Computed values

[HSE06] hydrogen interstitial defect in a-In-Ga-O, In/Ga = 3/1, 180-atom supercell, sample 1, E_F at the CBM, referenced to ½H2 (remark: a learned potential made the glass; not checked against measurements): site-minimum formation energy, charge +1 = -1.36 eV, formation energy at the energetically preferred site for net charge -1, taking only the hydride form for the -1 state = 0.78 eV
[optB88-vdW//rev-vdW-DF2] the reaction Co(Me-amd)2(g) → Co(s) + 2 CH3NCNCH3(g) + C2H4(g) + H2(g), Me-amd: N,N'-dimethylacetamidinate (remark: this method missed its lab check, putting depositions too far uphill): electronic energy of reaction = 2.37 eV, ΔG_rxn (200 °C, each gas at 1 bar) = -0.08 eV, ΔG_rxn (300 °C, each gas at 1 bar) = -0.52 eV, ΔG_rxn (400 °C, each gas at 1 bar) = -0.96 eV
[optB88-vdW//rev-vdW-DF2] reaction AlH(CH3)2Cl* + TiCl3* → Al(CH3)2Cl* + TiHCl3* on the Al-terminated Al3Ti(110) surface (remark: this method puts whole depositions too far uphill; an adsorbate has partly split): reaction energy for separately adsorbed reactants and products = -0.23 eV
[ωB97M-V//ωB97X-D3(BJ)] the gas-phase dissociative ionization e⁻ + RhCp(NMe3) → Rh(NMe3) + Cp⁺ + 2 e⁻ (remark: not checked against measurements): E_th (thermochemical, 0 K) = 11.67 eV
[RPBE] Pd at the coincidence interface of Cu(111) with Ru(0001), one solute atom per 0.72 nm², matched at 13:12 surface cells, rotated by 16.1°, Ru strained by -2.7% and -2.7% (remark: the same calculation in r2SCAN missed its lab check; an idealized interface, with no sites tried inside the Ru; the conductor would break within itself first): Rice-Wang embrittlement energy per solute atom, signed negative for embrittlers and positive for cohesion enhancers, solute ending up on the Ru fracture surface = 0.46 eV
[RPBE//rev-vdW-DF2] reaction Al(CH3CH(CH2)CH3)3Cl* + CoCl* → Al(CH3CH(CH2)CH3)2Cl* + Co(CH3CH(CH2)CH3)Cl* on Al/Co-terminated CoAl(110) (remark: this method puts whole depositions too far uphill; the program warned about an electronic state): reaction energy for separately adsorbed reactants and products = -0.25 eV
[PBEsol] oxygen-deficient tetragonal HfO2 (P42/nmc), 1.56% of O sites vacant with no charge compensation, lattice-matched to the (001) plane of the polar phase at -2% biaxial strain, in its own lowest-energy orientation, Hf32O63 supercell (remark: the same calculation in r2SCAN+rVV10 missed its lab check): relative energy with respect to the ferroelectric Pca2_1 film = 65.1 meV per formula unit
[LAK on r²SCAN geometries] amorphous In-Ga-Zn-O (In:Ga:Zn = 2:2:1), O atom (bonded to 3 In and 1 Zn at 2.09 to 2.15 Å), quenched structure 2, no defects (remark: such values missed their lab check; a learned potential made the glass): ¹⁷O quadrupole coupling constant (C_Q) = -1.75 MHz
[r²SCAN with semicore states] low-density amorphous InGaZnO4 (5.24 g/cm³), In atom (bonded to 6 O at 2.05 to 2.34 Å), quenched structure 5, no defects (remark: such values missed their lab check, which had only other elements; a learned potential made the glass): indium-115 quadrupolar coupling C_Q = -300 MHz
[r²SCAN+rVV10 + transition-state theory with a kT/h prefactor] a Si dangling bond (backed by two Si and one O) near the interface of SiO2 on Si(001), 1.2 Å into the Si from interface 1, total charge 0, reaction: Si• + HF → Si-F + H (remark: one path at one site in one model; the released atom ends up bonded, not free; more than one step, with one saddle converged; not checked against measurements): log10 of the zero-point-energy-corrected forward reaction frequency in Hz (s⁻¹) at 125 °C = 4.6, log10 of the zero-point-energy-corrected forward reaction frequency in Hz (s⁻¹) at 400 °C = 8.2, log10 of the ZPE-corrected reverse rate constant in s⁻¹ at 125 °C = -9.8, log10 of the ZPE-corrected reverse rate constant in s⁻¹ at 400 °C = -0.3
[r²SCAN+rVV10] a free-standing (111) film of 5 cation layers cut from polar orthorhombic (Pca21) ZrO2, polar axis c, with 4 H2O taken up on each face per 46 Å² cell (remark: not checked against measurements): average cation Bader charge in cation layer 1 (counted from the positive polar surface) = 2.68 e, average cation Bader charge in cation layer 2 (counted from the positive polar surface) = 2.68 e, average cation Bader charge in cation layer 3 (counted from the positive polar surface) = 2.68 e, average cation Bader charge in cation layer 4 (counted from the positive polar surface) = 2.68 e, average cation Bader charge in cation layer 5 (counted from the positive polar surface) = 2.69 e
[LAK on r²SCAN geometries] β-Ga2O3 (C2/m) with S on 5.56% of the O sites (3.2×10²¹ cm⁻³), periodic array of neutral dopants, site beside 3 Ga (1 of them tetrahedral), at the undoped r2SCAN lattice, no spin-orbit coupling (remark: not checked against measurements; the valence band edge is ill-defined): calculated mean energy of the S p level in the gap (above the valence band edge) = 0.40 eV, calculated bottom of the S p level in the gap (above the valence band edge) = 0.04 eV, calculated top of the S p level in the gap (above the valence band edge) = 0.64 eV, occupancy of the S p level in the band gap = 100 %, share on S of the S p level in the gap = 32 %
[r2SCAN] Mg substituting for Al at the Σ3 (112)[1-10] symmetric tilt grain boundary in CsCl-type RuAl, substituting for Al 1.4 Å from the boundary plane, one solute atom per 0.87 nm² (remark: not checked against measurements; the host has moments that may be an artifact): E_seg vs. substitutional solute in bulk RuAl (E_seg < 0: segregation favored) = -0.34 eV
[binary-encounter-Bethe (BEB) theory on Hartree-Fock orbitals with an ωB97M-V threshold] gaseous Si2, name: disilicon (remark: not checked against measurements): electron energy at which the ionization cross section peaks = 44 eV
[DD-PBE0 on HSE06 geometries] monoclinic HfO2, F_i–Al_Hf, charge -1, spin 1/2, about C1 symmetry, nucleus: Hf with 8 O at 2.04 to 2.33 Å, 2.22 Å from the atom with the most spin (remark: this charge is never the stable one): Voronoi spin population of the atom = -0.013 electrons
[r²SCAN with semicore states] amorphous In-Zn-O with In:Zn = 5:1, In atom (bonded to 6 O at 2.03 to 2.46 Å), quenched structure 2, no defects (remark: such values missed their lab check, which had only other elements; a learned potential made the glass): indium-115 quadrupolar coupling C_Q = -344 MHz
[HSE06 on r²SCAN geometries] amorphous In-Ga-Zn-O (In:Ga:Zn = 1:3:2), O atom (bonded to 2 Ga and 2 Zn at 1.90 to 2.06 Å), quenched structure 1, no defects (remark: such values missed their lab check; a learned potential made the glass): ¹⁷O quadrupole coupling constant (C_Q) = 3.42 MHz
[TASK on r²SCAN geometries] heavily aluminum-doped SiGe (F-43m, 1.5×10²¹ dopant atoms/cm³ on 6.25% of the silicon sites), ordered alloy phase, periodic dopants in the neutral charge state, undoped r2SCAN lattice vectors, spin-orbit effects omitted (remark: the same calculation in HSE06 missed its lab check): hole optical effective mass = 0.328 mₑ, ω_p (unscreened) = 2.48 eV
[PBEsol] Al at the coincidence interface of Cu(001) with TiN(001), one solute atom per 0.83 nm², matched at 13:9 surface cells, rotated by 33.7°, TiN strained by 1.5% and 1.5% (remark: the same calculation in r2SCAN missed its lab check; an idealized interface, with no sites tried inside the TiN): Δ(2γ_int) per solute atom in the Rice-Wang model, solute on the TiN fracture surface (negative = embrittling) = 2.02 eV
[r2SCAN] HfZrO4 (Pc), Y on Zr's site next to a vacancy of O, polar orthorhombic phase, Hf and Zr in alternate (001) planes, charge +1, on the O site with 2 Zr at 2.04 to 2.16 Å and 1 Hf at 2.13 Å (remark: such values missed their lab check, which had only other elements; the frozen core may make Hf's shifts 10 to 20% too large): initial-state ΔBE(Hf 4f) vs. defect-free crystal (single atom at r = 3.1 Å from defect center) = 0.22 eV, initial-state ΔBE(Hf 4f) vs. defect-free crystal (single atom at r = 5.4 Å from defect center) = 0.37 eV
[a mean-field microkinetic model on RPBE//rev-vdW-DF2 (worse than guessing on published processes)] thermal ALD of CuAl2 on Al-terminated θ-CuAl2(001) from Cu(P(CH3)3)(acac), then AlCl3, then H2, doses: 10 Pa for 2 s then 100 Pa for 10 s then 100 Pa for 10 s, with 5 s purges, acac: acetylacetonate (remark: this model missed its lab check; the precursor already loosens a ligand as it lands; the model has no sink for the precursor's carbon, so any that stays limits growth; saturation is unsure, as dense layers rebuild the surface; no growth of CuAl2, with solid Al2O3 favoured; that may be false, as this functional puts deposition too far uphill; not yet steady): net GPC (Al, 100 °C) = -0.018 atoms/nm², net GPC (Cu, 100 °C) = 0.012 atoms/nm², net GPC (Al, 300 °C) = -0.070 atoms/nm², net GPC (Cu, 300 °C) = 0.00 atoms/nm²
[harmonic transition-state theory on RPBE//rev-vdW-DF2] reaction Rh(C2H4)2(Cp)* → Rh(C2H4)(Cp)* + C2H4* on Rh(111) precovered with 10.2 O per nm², supercell area of 1.57 nm² (remark: includes a transfer of charge that depends on the cell, and is probably overstated; may be too fast, as any rise to the separated fragments isn't counted; the reactant is unbound in this method, so this means little): lg(k_fwd/s⁻¹) at 200 °C = 8.6, lg(k_fwd/s⁻¹) at 300 °C = 9.5, lg(k_fwd/s⁻¹) at 400 °C = 10.1
[ωB97M-V//ωB97X-D3(BJ)] gas-phase dissociative ionization e⁻ + InMe2(NHMe) → InMe2⁺ + NHMe + 2 e⁻ (remark: not checked against measurements): E_th (thermochemical, 0 K) = 8.76 eV
[rev-vdW-DF2] SiH4_ad on the mixed Ni–Si termination of NiSi(111) already covered by Si adatoms at an areal density of 2.6 nm⁻², supercell area of 1.16 nm²: Si–H bond length in the adsorbate = 1.49 Å
[PBEsol (partly with r²SCAN force constants) + T-matrix and Boltzmann transport] 3C-GaP, point defect As_P, 1 × 10²⁰ neutral defects per cubic centimeter (remark: the same calculation in r2SCAN missed its lab check): 300 K lattice thermal conductivity with phonon MFPs boundary-limited to 20 nm = 7.36 W/m-K, 300 K lattice thermal conductivity with phonon MFPs boundary-limited to 100 nm = 17.4 W/m-K, 300 K lattice thermal conductivity with phonon MFPs boundary-limited to 1000 nm = 36.9 W/m-K
[r²SCAN ΔSCF] a-HfO2/a-SiO2 capacitor with TiN(001) top and bottom electrodes and an extra 1.7 O atoms per nm², mean line of the regular Ti atoms inside the electrode in a stack (remark: one small model of the interface): Ti 2p3/2 XPS peak position in binding energy (E_F = 0, calibrated to one measured peak) = 455.13 eV
[r2SCAN] Si (Fd-3m), ordered alloy with Zn substituting for 1 of 16 Si atoms, electrically neutral F-43m cell of Si15Zn, shear loading along [11-2] on (111), fully relaxed apart from the imposed shear: separation of the silicon–zinc neighbours most extended by the load when sheared to 17.5% strain = 2.387 Å, separation of the silicon–zinc neighbours most extended by the load when sheared to 21% strain = 2.401 Å, separation of the silicon–zinc neighbours most extended by the load when sheared to 24.5% strain = 2.419 Å, separation of the silicon–zinc neighbours most extended by the load when sheared to 28% strain = 2.440 Å, separation of the silicon–zinc neighbours most extended by the load when sheared to 31.5% strain = 2.462 Å, separation of the silicon–zinc neighbours most extended by the load when sheared to 35% strain = 2.483 Å
[CCSD(T)//ωB97X-D3(BJ)] gas-phase oxidative addition Ir(EtCp) + H2O → IrH(EtCp)(OH) (remark: the same calculation in ωB97M-V missed its lab check on activation energies; strong spin-orbit coupling is left out; its basis overbinds saddles with such heavy atoms, so the barrier is probably too low): enthalpic barrier at 298 K from infinitely separated reactants along the singlet reaction path = -76.3 kJ mol⁻¹
[r2SCAN] interstitial oxygen in amorphous indium gallium zinc oxide (In:Ga:Zn = 2:1:2), site hosting a peroxide anion at net defect charge 0, cation–O distances 2.05 Å (Ga) and 2.24 Å (In) for one atom, 1.91 Å (Ga) and 2.21 Å (In) for the other (remark: a learned potential made the glass; not checked against measurements, and a related check on crystals missed; a single hole may be bound too weakly; one site in one model): (0/-1) defect level below the bottom of the conduction band = 0.50 eV, (-1/-2) defect level below the bottom of the conduction band = 0.53 eV, (0/-1) defect level above the top of the valence band = 0.79 eV, (-1/-2) defect level above the top of the valence band = 0.77 eV
[rev-vdW-DF2] N(CH3)2 overlayer on CoSi(100) with both Co and Si exposed, supercell area of 1.17 nm²: Φ(θ = 3.4 nm⁻²) = 3.45 eV, Bader net charge per adsorbed species (mean) at 3.4/nm² = -0.66 e, Φ(θ = 4.3 nm⁻²) = 3.36 eV, Bader net charge per adsorbed species (mean) at 4.3/nm² = -0.68 e, Φ(θ = 5.1 nm⁻²) = 3.19 eV, Bader net charge per adsorbed species (mean) at 5.1/nm² = -0.68 e
[r2SCAN] amorphous In-Ga-Zn-O (In:Ga:Zn = 2:1:1), H atom (neighbours Ga at 1.64 Å (which has 4 O), In at 2.34 Å (2 O); nearest O at 2.60 and 2.64 Å) at an O vacancy holding one H (charge -1; as H on metal; the missing O was bonded to 1 In, 1 Ga and 1 Zn; nearest metals In at 2.2 Å, In at 2.6 Å, Ga at 3.3 Å, Zn at 3.6 Å and Ga at 3.8 Å) (remark: such values missed their lab check, which had only other elements; a learned potential made the glass; it may ionize in a larger cell; metals trap two of the electrons, and in HSE06 such forms are almost never as stable as charge +1; includes a lasting rearrangement of the glass): electric quadrupole coupling constant C_Q of the ²H nucleus = 0.059 MHz, electric field gradient asymmetry parameter = 0.12
[PBEsol] In/Ta co-substituted rutile TiO2 (4 In and 4 Ta per 8 f.u., each replacing one Ti), lowest arrangement found, stress-free, space group P-421m, the ideal rutile cell's axes a ≤ b, single domain at 0 K and fixed strain (remark: the same calculation in r2SCAN+rVV10 missed its lab check; undoped rutile TiO2 comes out much too soft): dielectric constant along b between fields of ±1 MV/cm = 33.5, change in polarization along b on applying 1 MV/cm = 2.88 μC/cm², b-axis energy storage density (ESD) at 1 MV/cm = 1.44 J/cm³